According to LDA, Ca₂Cu₃Ga (R3̄m, rhombohedral) has a volume of 16.6 Å³ per atom.
At the PBEsol level, MgAsP (C222, orthorhombic) (shear strain of +0.75% between the [001] and [010] directions) shows a computed band gap of 0.94 eV.
According to r2SCAN, In₄BiAs₂ (P1, triclinic) (cell parameters taken from Sn₄BiAs₂) has a density of states within about 0.4 eV of the Fermi level of 0.347 states/eV per atom.
According to rev-vdW-DF2, WMo₃S₂Te₆ (Imm2, orthorhombic) (+0.5% isotropic strain within the (010) plane) has a volume of 23.9 Å³ per atom.
At the PBEsol+D3 level, C₆H₁₀O₆ (C2, monoclinic) (at 6 GPa) (remark: doubtful) shows a mean electron effective mass of 6.05 electron masses.
According to HSE06, MgAu₅P (P4/mmm, tetragonal) (remark: doubtful: it includes the strain energy of another functional's geometry) has a formation energy of -0.10 eV per atom.
At the r2SCAN level, Cd₂Hg₂ZnSe₃S₂ (Cm, monoclinic) (+2% isotropic strain within the (100) plane) shows a volume of 26.9 Å³ per atom.
At the HSE06 level, CrNiCo₄Al₂ (R3̄m, rhombohedral) shows a net magnetic moment of 0.76 μB per atom.